First-principles data

RPBE on rescaled r2SCAN geometries run on WC (P-6m2), interstitial Cl, another low site, Cl takes a site of C and pushes that atom out, Cl next to 6 W and 9 C, host C displaced off the lattice sites, 0.05 Å from the nearest ideal C site (remark: not checked against measurements; the small cell strains the interstitial, raising its energy) finished: relative energy (above r2SCAN's most stable site, which has Cl next to 6 W and 9 C, host C displaced off the lattice sites; without zero-point energy) = 0.13 eV
r2SCAN on rescaled RPBE geometries run on Ni (Fm-3m, cubic), I_i, FM, alternative low-energy site, kick-out configuration with I on an Ni site and the displaced Ni pushed out, I with 13 Ni neighbours, host Ni off their lattice positions, 0.00 Å from the closest ideal Ni site (remark: not checked against measurements; the lowest interstitial has a host atom off its site, which may take a high barrier to reach; the small cell strains the interstitial, raising its energy; this functional tends to overestimate metals' moments) finished: relative energy (above RPBE's most stable site, which has I next to 12 Ni, host Ni displaced off the lattice sites; without zero-point energy) = 0.00 eV